Computed values

Q: What does r²SCAN give for an In_Si center in 3C-SiC?
A: The nearest-neighbour distance d_NN of In (neighbour: C), charge 0 is 2.09 Å, the off-center distance of the In dopant, charge state 0 is 0.11 Å, the nearest-neighbour distance d_NN of In (neighbour: C), charge -1 is 2.11 Å and the off-center distance of the In dopant, charge state -1 is 0.00 Å.

Q: What does r²SCAN give for an In_C center in cubic diamond (C) (remark: this charge state isn't settled)?
A: The nearest-neighbour distance d_NN of In (neighbour: C), charge +2 is 1.90 Å and the off-center distance of the In dopant, charge state +2 is 0.02 Å.